First-principles data

With DFT (r2SCAN), we obtain for GaInMg₄P₂N₈ (Pm) a CBM effective mass of 0.30 m_e.

With DFT (r2SCAN), we obtain for ScCa₂O₃Cl (P4/nmm) a CBM effective mass of 0.61 m_e.

With DFT (LDA), we obtain for Al₂LiNaTe₄ (I4̄) (remark: doubtful) a CBM effective mass of 0.61 m_e.

With TASK, we obtain for ScNaS₂O₈ (P3̄m1) (remark: doubtful) a CBM effective mass of 1.47 m_e.